DFT results

monoclinic ZrO2 (P21/c), Pt on Zr's site, charge +1, spin 1/2, about C1 symmetry, nucleus: O with 1 Pt at 1.93 Å and 2 Zr at 2.34 to 2.38 Å, with the most spin; r2SCAN on HSE06 geometries; e²qQ/h for ¹⁷O 8.54 MHz; ∫(ρ↑ − ρ↓) dV over the atom's Voronoi cell 0.488 electrons
α-cristobalite SiO2(101) at a coverage of 4.9 NH2 nm⁻², band of the antisymmetric Hf-Cl stretch of Cl bonded to Hf (mixed with the symmetric Hf-N stretch of NH2 bonded to Hf and Si; one mode per cell) at the reacting site after the step N-H* + HfCl4 → N-HfCl3* + HCl, 1.6 nm² supercell; r2SCAN+rVV10 (remark: one of several forms of this termination; the product may have lower forms; less sure, as it couples to atoms that were held); contribution of the assigned motion to the band 74 %